First-principles data

r2SCAN meta-GGA gives the (010) surface plane of monoclinic BaS2Sn [P2_1/c] (6.0 Å thin film) a valence band maximum below the vacuum level of 4.00 eV. DFT (PBE) predicts that the (010) surface plane of monoclinic Pb2S2SeSn [Cm] (4.3 Å thin film) has an electron affinity χ of 3.20 eV. DFT (PBEsol) predicts that an ultrathin sheet of cadmium(II) bromide (CdBr2) has an electron affinity χ of 3.95 eV. DFT (PBE) gives the (100) surface of ZrO2 [P42/nmc] (9.0 Å film) an electron affinity χ of 2.06 eV. When ZrO2 (phase not stated) is measured, the electron affinity is 2.07 eV. DFT-LDA predicts that a Sn substitutional on Nb (SnNb) in trigonal Mo2Nb [P-3m1] (+2.4% biaxial strain in the (0001) plane (cubic {111}), 25% Sn substitution) has an average DOS within approximately ±0.4 eV of the Fermi level of 0.628 states/eV per atom. DFT (PBEsol) predicts that a Hf substitutional on Zr (HfZr) (site 3 of 3) in monoclinic Al2C3Zr5 [C2/m] (1-in-15 replacement) has a lattice parameter a of 5.711 angstrom, a cell length b of 3.297 angstrom, a c of 17.25 angstrom, a mean dopant-site bond length (CN = 3) of 2.251 angstrom and a change in cell volume per atom of -0.286 %. r2SCAN meta-GGA predicts that the (010) surface plane of monoclinic Cd2Hg3Te6Zn [Cm] (6.7 Å thin film) has a computed smallest valence-to-conduction band gap at the same k-point of 1.801 eV. DFT (PBE) predicts that a Zn substitutional on Co (ZnCo) (site 3 of 3) in orthorhombic Co5Fe6Ni [Pmmm] (x_Zn = 10%) has a lattice parameter a of 2.870 angstrom, a cell length b of 5.683 angstrom, a c of 8.548 angstrom, a mean dopant-site bond length (CN = 8) of 2.513 angstrom and a change in cell volume per atom of 0.823 %. r2SCAN meta-GGA predicts that the (11-20) surface plane of rhombohedral ordered Cd0.8Zn0.2Te [R3m] (9.1 Å thin film) has a valence band maximum below the vacuum level of 5.55 eV. r2SCAN meta-GGA predicts that cubic IrSi2 [Fm-3m] has an average DOS within approximately ±0.2 eV of the Fermi level of 0.320 states/eV per atom and a mean carrier speed at the Fermi energy of 8.628 10⁵ m/s. PET-OMAD-S (machine-learned potential) predicts that a neutral W antisite on the Al site (WAl) (site 2 of 5) in trigonal ordered W0.5Mo0.5Al5 [P312] (36-atom supercell, elemental reference states) has a defect formation enthalpy ΔHf of 0.85 eV. SCAN gives Rh2CdPb2Ge [Fmm2] (remark: doubtful: it includes the strain energy of another functional's geometry) a ΔE_mix vs. Fmm2 Rh2CdPb3 and Fmm2 Rh2CdGe3 of 58.73 meV/atom. DFT (PBEsol) gives the (100) surface plane of orthorhombic B2ScTa [Pmn2_1] (9.4 Å thin film) an average DOS within approximately ±0.2 eV of the Fermi level of 0.546 states/eV per atom. PET-MAD-S 1.6 (machine-learned potential) predicts that orthorhombic B8LaThW2 [Amm2] has a speed of sound (shear waves, polycrystal) of 4.165 km/s and a Debye temperature derived from elastic moduli of 607.8 K. DFT (PBEsol) predicts that the (11-20) surface of Sn2SiGe3 [P3m1] (4.2 Å film, hydrogen-capped) has a computed VBM–CBM gap of 1.70 eV. r2SCAN meta-GGA predicts that the (110) surface plane of cubic boron arsenide (11.8 Å thin film) has a surface energy γ of 1.60 J/m^2. DFT (PBE) gives the (10-10) surface plane of trigonal HfN3Ti2 [P-3m1] (8.0 Å thin film) a surface energy γ of 2.50 J/m^2. DFT-LDA predicts that the (001) surface plane of orthorhombic titanium monoselenide (TiSe) [Pnma] (6.3 Å thin film) has an average DOS within approximately ±0.2 eV of the Fermi level of 0.970 states/eV per atom. DFT (PBE) predicts that the (010) surface of Ni2GeSi [Pmn21] (16.0 Å film) has an average nearest-neighbor distance ⟨dNN⟩ of 2.327 angstrom, a film thickness (nucleus to nucleus) of 15.20 angstrom and a smallest interatomic separation of 2.266 angstrom. PET-OMat-S (machine-learned potential) gives a neutral Mo vacancy (VMo) in a sheet of molybdenum disulphide (MoS2) (in-plane biaxial strain ε = -2.4%, 36-atom cell, S-rich limit) a defect formation enthalpy ΔHf of 3.74 eV. DFT (PBEsol) predicts that a neutral Se vacancy (VSe) (site 1 of 3) in monoclinic Ge2Se3Sn4Te3 [Pm] (periodic cell with 24 atoms) has a computed HOMO-LUMO gap of 0.000 eV. DFT-LDA predicts that tetragonal zinc thiochromite (ZnCr2S4) [I4_1/amd] (remark: doubtful: the moment doesn't fit the electron count, so bands are partly filled on this k-mesh) has a largest atomic spin magnetic moment of 3.199 Bohr magnetons. r²SCAN+rVV10 gives a Se substitutional on Te (SeTe) (site 4 of 5) in trigonal STe5Zr3 [P3m1] (1-in-20 replacement) (remark: doubtful: it includes the strain energy of another functional's geometry) an energy of substitution of -0.78 eV. SCAN gives a (001)-oriented film of germania (GeO2) (thickness t ≈ 7 Å) an electron affinity χ of 6.68 eV. DFT (PBEsol) gives a (10-10) film of TaN (about 8 Å thick) a lattice parameter a of 2.895 angstrom, a cell length b of 5.174 angstrom, an average nearest-neighbor distance ⟨dNN⟩ of 2.076 angstrom and a thickness between the outermost atoms of 5.601 angstrom. r²SCAN0 predicts that the (11-20) surface of Pb4S2SeTe [R3m] (6.6 Å film) has a valence band maximum below the vacuum level of 5.35 eV. PBE+D3 gives monoclinic ordered Sn0.5Ge0.5SSe [Pm] (remark: doubtful: the gap is so narrow that the bands may be inverted) a CBM effective mass of 0.41 m0. DFT (PBEsol) gives the (110) surface plane of tetragonal Al2CoCu [P4/mmm] (6.1 Å thin film) an average DOS within approximately ±0.2 eV of the Fermi level of 0.660 states/eV per atom. r2SCAN meta-GGA gives the (100) surface plane of tetragonal CSi5 [I-4m2] (7.1 Å thick hydrogen-passivated film) a valence band maximum below the vacuum level of 4.17 eV. DFT (PBE) gives a neutral Al vacancy in zinc-blende AlP [F-43m] (54-atom cell, P-rich) a defect formation enthalpy ΔHf of 3.66 eV. r2SCAN meta-GGA gives a (010)-oriented film of O4RuTi (~13 Å thick ({110} of the parent tetragonal lattice), outermost O replaced by Se) (remark: doubtful) a work function φ of 5.26 eV. rev-vdW-DF2 predicts that orthorhombic ordered CoBr0.5Cl2.5 [Amm2] (remark: doubtful) has a CBM effective mass of 1.69 m0.